the protolytic equilibrium [TaO(C2H4NO2)2(OH)(H2O)] ⇌ [TaO(C2H4NO2)2(OH)2]⁻ + H⁺ in aqueous medium (ligand, in any protonation state: glycinate) was studied in PBE0-D3(BJ)/SMD//B3LYP-D4 with 12 explicit outer waters (remark: the same calculation in ωB97M-V/SMD missed its lab check; the method's mean absolute error on like measurements is 2.2 log units), where its dissociation constant (pKa, 25 °C) equals 6.2.
Within HSE06-D3(BJ)//r²SCAN+rVV10, the reaction Hf(OiPr)4* → Hf vacancy + Hf(OiPr)4(g) at a top Hf atom (originally bonded to 6 F; already out on the surface, 6.3 Å from its lattice site) on fluorinated monoclinic HfO2(-111), with 18.3 F per nm² (in a rebuilt form of the surface, 1.31 nm² cell) (remark: not checked against measurements; includes a rearrangement of the surface; the surface has many rebuilt forms, and lower ones may exist; the surface is metastable, as it has a lower form) is found to have an etch product desorption energy of 4.08 eV.
Within r2SCAN meta-GGA, an O atom (bonded to 2 In and 2 Zn; 3.86 Å from the defect) at two interstitial H from a split H2 (charge 0; as one H on metal and a hydroxyl; the metals nearest to either H are Zn at 1.7 Å, Zn at 1.8 Å, Zn at 2.2 Å, In at 2.6 Å and In at 2.8 Å) in amorphous indium gallium zinc oxide with an atomic ratio of In:Ga:Zn = 2:1:3 (remark: such values missed their lab check; a learned potential made the glass) is found to have an electric quadrupole coupling constant C_Q of the O-17 nucleus of -2.09 MHz and a η_Q of 0.75.
Within binary-encounter-Bethe (BEB) theory on Hartree-Fock orbitals with an ωB97M-V threshold, gaseous Ta(NH2)2 (name: diamidotantalum) (remark: not checked against measurements) is found to have an electron-impact TICS at 8 eV of 0.464 Å².
Within HSE06 on r²SCAN geometries, Cd_In substitutional defect at a 30° Shockley partial with In core in indium phosphide (F-43m) (Burgers vector 1/6⟨112⟩, line along ⟨110⟩, glide plane (111), core structure: glide set, with its core atoms paired along the line, one defect per 16.7 Å of line) (remark: not checked against measurements) is found to have a most stable charge state at the dislocation core with the Fermi level 65% of the way up the gap of 1 e and an equilibrium charge state q in the bulk for E_F = E_VBM + 65% of E_g of -1 e.
Within HSE06 hybrid DFT, the complex formed by Al on the Si site and Al on the Si site (Al_Si–Al_Si) in sinoite (disilicon dinitride oxide) (charge 0, spin 1, about C1 symmetry, nucleus: Al with 1 O at 1.68 Å and 3 N at 1.79 to 1.89 Å, part of the defect, 1.86 Å from the atom with the most spin) is found to have a ²⁷Al quadrupolar coupling constant of -9.48 MHz, a quadrupolar asymmetry parameter η_Q of 0.74, a N↑ − N↓ in the atom's Voronoi cell of -0.003 electrons, an atomic s spin population ρ_s (PAW sphere) of -0.006 electrons, a p contribution to the site's PAW-sphere spin magnetisation of -0.011 electrons and a d-orbital spin population in the atom's PAW sphere of 0.004 electrons.
The etch step (*Ge)3GeCl + Cl(g) → (*Ge)2GeCl2 + *Ge• (Cl• breaking the Ge-Ge back bond) on Ge(111) whose top-layer Ge atoms each carry one Cl (surface area of 1.25 nm² per cell) was studied in RPBE//r²SCAN+rVV10 (remark: r2SCAN+rVV10 missed its lab check on barriers; a barrierless path may exist; a lower path may exist; its electronic state is in doubt; semilocal DFT tends to lower or remove radicals' barriers; the saddle may be that of another motion; without the halogen atom's spin-orbit coupling), where its transition-state energy relative to the separated reactants equals 0.45 eV.
Within HSE06-D3(BJ)//r²SCAN+rVV10, the reaction Cl(g) + H* → HCl(g) (abstraction by a radical) at a surface C atom on (110) diamond surface with H coverage (A = 1.07 nm² per surface cell) (remark: not checked against measurements) is found to have a ΔE_rxn from the separated reactants to the separated products of -0.28 eV.
An In atom (bonded to 6 O; 2.58 Å from the defect) at interstitial H (charge -1; as a hydroxyl; nearest metals In at 2.5 Å, In at 2.6 Å, In at 2.7 Å, In at 2.8 Å and In at 2.9 Å) in In2O3 in the amorphous phase was studied in HSE06 on r²SCAN geometries (remark: such values missed their lab check, which had only other elements; a learned potential made the glass; it may ionize in a larger cell; metals trap two of the electrons, and in HSE06 such forms are almost never as stable as charge +1; includes a lasting rearrangement of the glass), where its C_Q(¹¹⁵In) equals 301 MHz.
Within TASK on r²SCAN+rVV10 geometries, 2H-phase MoTe2 (P63/mmc) with 2% Ta-for-Mo substitution (dopant concentration 2.6×10²⁰ cm⁻³) (periodically doped bulk layered solid, neutral dopants, cell held at the pristine r2SCAN+rVV10 size and shape, no spin-orbit interaction) (remark: not checked against measurements) is found to have an E_V(doped) − E_V(undoped) with the host cores aligned of 0.034 eV, an unfolded weight at the valence band edge E_v of 94 %, a percentage contribution of tantalum to the valence band maximum (VBM) of 2.3 %, a shift of the conduction band minimum on doping, referenced to the host atomic cores of 0.012 eV, a band-unfolding weight of the CBM state of 98 % and a Ta share of the CB edge of 0.3 %.
Si2H6 adsorbed on Si-terminated CoSi2(111) carrying 3.4 preadsorbed C2H5C5H4 per nm² (in-plane cell area 1.49 nm²) was studied in rev-vdW-DF2 (remark: the layer has a lower arrangement that the search missed), where its adsorbate net charge from Bader charge analysis equals 0.01 e, its ΔWF on adsorption equals 0.07 eV and its highest adsorbate normal-mode frequency (harmonic approximation) equals 2169 cm-1.
Within harmonic transition-state theory on rev-vdW-DF2, the reaction Al(iPr-amd)(C2H5)* → Al(C2H5)* + iPr-amd* on Al-terminated NiAl(100) (iPr-amd: N,N'-diisopropylacetamidinate) (remark: this method missed its lab check on barriers; DFT didn't follow the whole path) is found to have a log10(k_f/s⁻¹) at 200 °C of 3.8, a log10(k_f/s⁻¹) at 300 °C of 5.5, a log10(k_f/s⁻¹) at 400 °C of 6.7 and a log10 of the reverse rate constant in s⁻¹ at 300 °C, per site at unit coverages of -0.4.
iridium oxide (P4_2/mnm) (rutile structure, shear on the (001) plane in the [010] direction, remaining stresses relaxed to zero) was studied in DFT (PBEsol) (remark: not checked against measurements), where its engineering shear strain at peak shear stress equals 35 %.
Cl on O's site next to Zr on Al's site in α-Al2O3 (R-3c) (charge 0, spin 1, about C1 symmetry, nucleus: O with 3 Al at 1.82 to 1.95 Å and 1 Zr at 2.31 Å, 2.31 Å from the atom with the most spin) was studied in DD-PBE0 on HSE06 geometries (remark: the ground state is unsure; the sign means little, as η is near 1), where its e²qQ/h for ¹⁷O equals 2.78 MHz.
Interstitial Ag in Ge4SeS3 (P-1) (an ordered alloy) was studied in r²SCAN+rVV10 with HSE06 band edges (remark: a lower state may be missing), where its q_max (stable charge states) equals 1 e and its lower limit of the stable charge states equals -1 e.
A Zn atom (bonded to 4 O; 3.04 Å from the defect) at an O vacancy holding two H (charge 0; as two H on metals; the missing O was bonded to 2 In and 2 Zn; nearest metals Zn at 1.9 Å, In at 2.4 Å, Zn at 2.6 Å, In at 2.8 Å and Zn at 3.0 Å) in amorphous indium-zinc oxide (1:2 In:Zn) was studied in LAK on r²SCAN geometries (remark: such values missed their lab check; a learned potential made the glass), where its ⁶⁷Zn quadrupolar coupling constant C_Q equals -19.2 MHz.
Within ωB97X-D3(BJ), the bimolecular gas-phase insertion step SiCl2 + RuCl4 → Ru(SiCl3)Cl3 (remark: a ground state's spin is unsure) is found to have a bond length r(Ru–Cl) (reactant 1, reacting bond) of 2.16 Å, a first-reactant Mayer bond order for the Ru–Cl bond that undergoes reaction of 1.10 and a Ru Hirshfeld charge (first reactant) of 0.51 e.
the dissociation of adsorbed HCOOH into adsorbed CHOH and O on N(CH3)2-precovered Mo(321) (3.6 N(CH3)2 per nm²) (in-plane cell area 1.11 nm²) was studied in rev-vdW-DF2 (remark: not checked against measurements; an adsorbed state may be short-lived), where its reaction energy at infinite separation of the adsorbed species equals -0.96 eV.
Within ωB97X-D3(BJ), the gas-phase oxidative addition Rh(EtCp) + H2S → RhH(EtCp)(SH) is found to have a distance in the product between the formerly bonded S and H atoms of 2.59 Å, a BO_Mayer(S–H) of the broken bond in the product of 0.06, a distance between the newly bonded Rh and S atoms in the product of 2.21 Å, a Mayer bond order (MBO) of the newly formed Rh–S bond in the product of 1.10, a distance between the newly bonded Rh and H atoms in the product of 1.56 Å and a Mayer bond order (MBO) of the newly formed Rh–H bond in the product of 0.89.
HCOOH* → COOH* + H* on Rh(211) precovered with 1.7 hfac nm⁻² (1.78 nm² cell, hfac: hexafluoroacetylacetonate) was studied in rev-vdW-DF2 (remark: this method missed its lab check on clean surfaces' barriers; the layer has a lower arrangement that the search missed; the search may have missed a lower arrangement of the layer; any barrier to entering the layer is left out; the saddle is mainly another motion than the bond's breaking), where its transition-state energy referenced to the vapour-phase reactant equals -0.65 eV.
Ni on B's site in BN (F-43m) (charge 0, spin 3/2, about Td symmetry, nucleus: Ni with 4 N at 1.79 Å, part of the defect and with the most spin) was studied in PBEsol on HSE06 geometries (remark: not checked against measurements), where its ⁶¹Ni quadrupole coupling constant equals 0.00 MHz.
Os on the W site (Os_W) in tungsten disilicide (I4/mmm) was studied in r2SCAN meta-GGA, where its Bader charge on Os equals -1.09 e, its local magnetic moment on Os equals 0 μB, its relaxation volume equals -1.7 Å3, its nearest Os–Si separation equals 2.63 Å and its nearest Os–W separation equals 3.18 Å.
Within r²SCAN+rVV10 on rev-vdW-DF2 geometries, an ordered monolayer of the carboxylic acid C13H23F3O2 (R-COOH → RCOO* + H*, R = 12,12,12-trifluorododecyl, H* on a surface anion) on bare wurtzite ZnO(10-10) (remark: this kind of calculation missed its lab check) is found to have a grafting density σ with minimum energy per molecule (σ = 2.39, 2.98 or 3.98) of 2.98 molecules/nm².
Within r²SCAN ΔSCF, amorphous gallium-zinc oxide (1:1 Ga:Zn) (without defects) (remark: such values missed their lab check; a learned potential made the glass) is found to have a change in mean BE difference (O 1s minus Zn 2p) relative to crystalline ZnO, upper extreme of 8 quenched samples of 0.03 eV and a between-sample variability (1 s.d.) of the shift in the mean O 1s binding energy referenced to Zn 2p, for 8 quenched samples of 0.1 eV.
Within PBEsol on r²SCAN+rVV10 geometries, a metal–ferroelectric–metal stack (P4mm PbTiO3 (001) film, NiAl (001) electrodes with Ni termination, short-circuited) (N = 16 cation planes, terminations TiO2 (bottom) and PbO (top), NiAl electrodes, CsCl structure, in-plane lattice set by the film, sharp interfaces, single domain) (remark: not checked against measurements) is found to have an energy difference between polarization states (up minus down) of -0.51 J m-2.
A surface O atom (bonded to 2 Hf; level with the adsorbate-free surface's top heavy atom) beside intact adsorbed SiMe3Cl on bare monoclinic-phase HfO2 (001) substrate (adsorbed at a surface density of 0.95 × 10¹⁴ per cm²) was studied in r²SCAN on r²SCAN+rVV10 geometries (remark: the surface is metastable, as it has a lower form; at best metastable, as a reacted form is lower; a bond of the surface opens), where its ground-state q_Bader(O) equals -1.25 e and its net Bader charge of the core-ionized oxygen atom, core-hole charge included equals -0.75 e.
Within r²SCAN ΔSCF on r²SCAN+rVV10 geometries, a C atom (bonded to 3 C and Ru; one of 2 alike) of intact adsorbed Ru(EtCp)2 on bare (111) face of Cu2O (adsorbed at a surface density of 0.81 × 10¹⁴ per cm²) (remark: its lab check passed, but had no case like this; another termination may be more stable; the surface is metastable, as it has a lower form; less sure, as electrons probably drifted into a level that the hole pulls down) is found to have a C 1s core ionization energy (relative to the vacuum level of the surface with no adsorbate, calibrated using one experimental peak) of 290.22 eV.
gaseous Hf(NHMe)(OMe)3 (name: trimethoxo(methylamido)hafnium) was studied in G0W0@ωB97X-D3(BJ)//ωB97X-D3(BJ) (remark: not checked against measurements), where its E_B of occupied level 13 (numbered from the HOMO, degenerate levels grouped) equals 21.0 eV, its E_B of occupied level 14 (numbered from the HOMO, degenerate levels grouped) equals 21.7 eV, its E_B of occupied level 15 (numbered from the HOMO, degenerate levels grouped) equals 26.1 eV and its E_B of occupied level 16 (numbered from the HOMO, degenerate levels grouped) equals 29.9 eV.
GaAlAs2 (P-4m2) with Se on 1.56% of the As sites (3.4×10²⁰ cm⁻³) (ordered alloy, periodic array of neutral dopants, at the undoped r2SCAN lattice, no spin-orbit coupling) was studied in TASK on r²SCAN geometries (remark: not checked against measurements), where its cell volume times rms matrix element of the dopant potential between conduction states separated by 1.11 Å⁻¹ and lying 0.00 eV from the band edge equals 88 eV Å³.
The band of the bend of OH bonded to Hf and Si (the higher in wavenumber of 2 such; one mode per cell) at the reacting site before the step (O)2HfCl2* + H2O → (O)2HfCl(OH)* + HCl (earlier: HfCl4 binds at O-H and loses Cl as HCl, then the grafted group loses Cl as HCl to another O-H) on OH-terminated amorphous SiO2 (4.1 OH nm⁻²) (in-plane cell area of 1.5 nm²) was studied in r²SCAN+rVV10 (remark: such values missed their lab check in r2SCAN+rVV10; one small patch, and a learned potential made the glass), where its band position (harmonic approximation) equals 1029 cm-1.
CH* on CsCl-structured RuSi(110), Ru/Si-terminated, precovered with 14.4 Si nm⁻² (in-plane cell area 0.97 nm²) was studied in optB88-vdW//rev-vdW-DF2 (remark: the same calculation in rev-vdW-DF2 missed its lab check on clean surfaces; the surface itself rearranges; an adsorbed state may be short-lived), where its formation energy (reference species: CH4(g), H2(g)) equals 0.32 eV and its adsorption energy difference from the bare surface (positive if weaker) equals -1.24 eV.
Within transition-state theory with Eckart tunneling on ωB97M-V//ωB97X-D3(BJ), the gas-phase abstraction Ti(CH3)Cl3 + NH2 → Ti(CH2)Cl3 + NH3 (remark: not checked against measurements) is found to have a log10 of the per-collision reaction probability at 100 °C in the high-pressure limit of -7.0, a log10 of the per-collision reaction probability at 200 °C in the high-pressure limit of -6.4, a log10 of the per-collision reaction probability at 300 °C in the high-pressure limit of -6.0 and a log10 of the per-collision reaction probability at 400 °C in the high-pressure limit of -5.7.